DFT results

| Compound | Case | Theory | Remark | Initial-state O 1s core-level binding energy shift relative to the O average in the defect-free film [eV] | Initial-state contribution to the O 1s binding energy shift, referenced to the same atom with no defect present [eV] |
|---|---|---|---|---|---|
| amorphous InGaZnO4 with a low mass density of 5.53 g cm⁻³ | O atom (bonded to 2 In and 1 Ga; 3.81 Å from the defect) at an O vacancy holding two H (charge +2; as one H on metal and a hydroxyl; the missing O was bonded to 2 In, 1 Ga and 1 Zn; nearest metals Ga at 1.7 Å, Zn at 2.0 Å, In at 2.6 Å, In at 2.9 Å and Ga at 3.1 Å) | DFT-r2SCAN | not checked against measurements; a learned potential made the glass; without the cell's charged background, about 0.2 eV higher per unit of positive charge; with the core hole its sign may differ | 0.14 | 0.31 |